According to r2SCAN, a Ga atom (bonded to 5 O; to 4 O without the defect; 3.92 Å from the defect) at an O vacancy with one H 2.5 Å away (charge -1; as H on metal; the missing O was bonded to 2 Ga and 2 Zn; the metals nearest to the vacant site are Zn at 1.6 Å, Ga at 2.1 Å, Ga at 2.2 Å, Zn at 2.4 Å and Ga at 3.6 Å) in amorphous Ga-Zn oxide (Ga:Zn = 2:1) (remark: not checked against measurements; a learned potential made the glass; metals trap two of the electrons; without the cell's charged background, about 0.2 eV higher per unit of positive charge; with the core hole its sign may differ) has an initial-state ΔBE(Ga 1s) vs. the Ga mean in the defect-free film of 0.33 eV and an initial-state ΔBE(Ga 1s) vs. the same atom without the defect of -0.24 eV.